Computed values

[MACE-MPA-0 (machine-learned potential)] In2Au2Sn in P-3m1: lowest ω_opt(Γ) (< 0 if imaginary) = 36.36 cm⁻¹
[rev-vdW-DF2] tetragonal MnPt4Co5 in P4/m: magnetization M = 1.28 Bohr magnetons per atom
[r2SCAN meta-GGA] rhombohedral Ca2RhAl3 in R-3m, Rh_Al^0, supercell size: 24 atoms: average outward movement of the atoms coordinating the defect site = -0.010 Å, maximum host-atom displacement Δr_max = 0.169 Å
[HSEsol] monoclinic Sc3Zn7Ga2 in C2/m, (100) surface, 4.2 Å thick (remark: doubtful): density of states N(E) averaged over approximately EF ± 0.2 eV = 0.438 states/eV per atom